compound, method, remark, hopping rate per path in the second easiest direction at 25 °C [s⁻¹], hopping rate per path in the second easiest direction at 100 °C [s⁻¹], hopping rate per path in the second easiest direction at 250 °C [s⁻¹], hopping rate per path in the second easiest direction at 400 °C [s⁻¹]
isolated aluminum atom adsorbed on pristine monoclinic HfO₂(1̄11), transition-state theory on PBEsol with r²SCAN+rVV10's prefactor, the same calculation in r2SCAN+rVV10 missed its lab check on barriers, 4.1e-07, 0.0033, 95, 28000
individual Ag atom on an uncovered InAs(110) substrate, transition-state theory on r²SCAN+rVV10, this method missed its lab check on barriers; the program warned about an electronic state, 0.0030, 2.6, 5900, 430000
individual Pd atom on an uncovered AlN(101̄0) substrate, transition-state theory on rev-vdW-DF2 with r²SCAN+rVV10's prefactor, the same calculation in r2SCAN+rVV10 missed its lab check on barriers, 0.074, 39, 48000, 2.5e+06